r²SCAN+D4 gives Sr3GaPO3 (P6_3/mmc) (remark: doubtful) a harmonic average of the effective mass of holes over crystal directions of 1.075 m0.